Computed values

With r²SCAN, we obtain for the (102) surface plane of chalcopyrite CuBS2 a surface energy of 0.5 J/m². Calculations on HgZn3Se4 in Pmn21, no. 31 with r2SCAN+rVV10 yield a D_calc of 6.19 g/cm³, a formation energy with respect to competing phases of 15 meV per atom and a cohesive energy per atom of 2.74 eV per atom. With r2SCAN+rVV10, we obtain for the (111) surface plane of Be3H2F4 in C2, no. 5 a surface energy of 0.7 J/m². Calculations on CaZn3Sb8O16 in P2 with r2SCAN+rVV10 yield a B_0 of 43 GPa. Calculations on HgBe4Te5 in I-4m2 with r2SCAN+rVV10 yield a calculated band-gap energy of 1.5 eV. Calculations on Ag2SiO3 in P21/c with r²SCAN yield an a-axis lattice thermal conductivity at 300 K (r2SCAN, phonon BTE) of 1.05 W/mK, a lattice thermal conductivity along the b axis at 300 K (BTE, r2SCAN) of 1.47 W/mK, a lattice thermal conductivity along the c axis at 300 K (BTE, r2SCAN) of 1.92 W/mK, a phonon mean free path at which the normalized cumulative κ_L reaches 0.5 (BTE with r2SCAN, T = 300 K) of 2.1 nm, a lattice contribution to the thermal conductivity at 300 K (directional average, single isotope per element, r2SCAN + BTE) of 1.36 W/mK and a relative weight of four-phonon processes in the scattering of heat-conducting phonons at 300 K (r2SCAN Boltzmann transport) of 12.9 %. Calculations on ScTiNi2 in Fm-3m with r²SCAN yield a V/N of 14 Å³ per atom. Calculations on AgCuO2 in C2/m with HSE yield an E_form of -0.3 eV per atom. With HSE06 with spin-orbit coupling where it matters, at 300 K, we obtain for In2SeS2 in R-3m, no. 166 an n-type DOS effective mass m_d* at the HSE06 level of 0.57 m_0. Calculations on MnV5O12 in P1, no. 1 with r2SCAN+U yield a maximum local moment m_max of 2.81 μ_B, a magnetic polarization J of 0.53 T and a lowest energy among non-FM spin configurations, referenced to FM of 6.6 meV per magnetic atom. With HSE, we obtain for ZnSiAsP in I212121, no. 24 a calculated band-gap energy of 1.8 eV. With r²SCAN, we obtain for LiPaO3 in R-3c a V/N of 13 Å³ per atom. With r²SCAN, we obtain for Li3Y2AlN4 in P-3m1 a V/N of 11 Å³ per atom. Calculations on In2AlAsP3H3 in Cmc21, no. 36 with HSEsol yield a calculated smallest valence-to-conduction band separation at the same k-point of 2.19 eV, a calculated band gap in the presence of spin-orbit coupling of 2.17 eV, a D_calc of 3.58 g/cm³ and a formation energy with respect to competing phases of 53 meV per atom. With vdW-DF-cx, we obtain for YSbO3 in R-3, no. 148 a V/N of 18 Å³ per atom. With r²SCAN, we obtain for the (001) surface plane of CaNi2Si2 in I4/mmm, no. 139 (nonmagnetic calculation) a work function φ of 2.3 eV. With the bands' velocities (r2SCAN, with PBEsol's spin-orbit correction), we obtain for CsCl-type TiOs (spin-orbit: if heavy) an unscreened plasma frequency ω_p from the r²SCAN functional of 3.89 eV. With r2SCAN, static, by perturbation theory, we obtain for YAl3(BO3)3(OH)3 in R3 a largest static nonlinear optical coefficient d for parallel polarisations of 2.51 pm/V and a powder-averaged static SHG coefficient of 1.74 pm/V. With r²SCAN, we obtain for stishovite (SiO2) a shear modulus of 226 GPa and a modulus of elasticity of 546 GPa. In the lab, it shows a shear modulus of 220 GPa (stishovite) and a Young's modulus of 536.16 GPa (stishovite, 298 K, isotropic aggregate average from single-crystal elastic constants). Calculations on KGa2Al3SnP6 in P3m1, no. 156 (temperature: 300) with Boltzmann equation in PET-MAD, on a structure that the potential relaxed and DFT didn't yield a direction-averaged lattice thermal conductivity at 300 K from the phonon BTE with a machine-learning interatomic potential of 12.83 W/mK, a κ_ph at 300 K along the most thermally conductive direction, from the BTE using a machine learning potential (MLP) of 17.77 W/mK, a lattice thermal conductivity along the least conductive direction at 300 K (BTE, machine-learned potential) of 2.95 W/mK, a κ_L anisotropy (max/min) at 300 K from the phonon BTE with an ML potential of 6.03, a direction-averaged LTC in the isotopically pure limit at 300 K (MLP-based phonon BTE) of 13.37 W/mK and an avg. phonon linewidth/frequency (300 K, BTE, ML potential) of 0.56 %. Calculations on the (001) surface plane of NdAg2Ge2 in I4/mmm, no. 139 with r²SCAN yield a surface energy of 1.0 J/m². With r2SCAN+rVV10, we obtain for BaHgCdSb2 in Pnma, no. 62 (temperature: 300) a phonon thermal conductivity κ_ph in the direction where it is highest, from the Boltzmann equation with r2SCAN at 300 K of 0.71 W/mK, a lattice contribution to the thermal conductivity at 300 K (directional average, single isotope per element, r2SCAN + BTE) of 0.52 W/mK, a relative weight of four-phonon processes in the scattering of heat-conducting phonons at 300 K (r2SCAN Boltzmann transport) of 16.1 %, a phonon mean free path at which the normalized cumulative κ_L reaches 0.5 (BTE with r2SCAN, T = 300 K) of 15.8 nm, an a-axis lattice thermal conductivity at 300 K (r2SCAN, phonon BTE) of 0.33 W/mK and a lattice thermal conductivity along the b axis at 300 K (BTE, r2SCAN) of 0.71 W/mK. Calculations on HgAsF6 in R-3 with r2SCAN+rVV10 yield a maximum local moment m_max of 0.36 μ_B, a magnetic polarization J of 0.00 T and a lowest energy among non-FM spin configurations, referenced to FM of -31 meV per magnetic atom. Calculations on K2Mn3Fe2O10 in C2/m, no. 12 with r2SCAN+U yield a B_0 of 74 GPa.